DFT results

[LAK on r2SCAN geometries] InGaZnO4 with an amorphous structure, Ga atom (bonded to 4 O; 3.50 Å from the defect) at an O vacancy holding two H (charge +2; as one H on metal and a hydroxyl; the missing O was bonded to 2 In and 1 Ga; nearest metals Ga at 1.8 Å, In at 2.1 Å, In at 3.0 Å, Ga at 3.7 Å and Ga at 3.7 Å) (remark: such values missed their lab check; a learned potential made the glass): quadrupole coupling C_Q of ⁷¹Ga = -10.7 MHz